DFT results

## CaZrWO6 (P312)
BEEF-vdW results
compression modulus: 97 GPa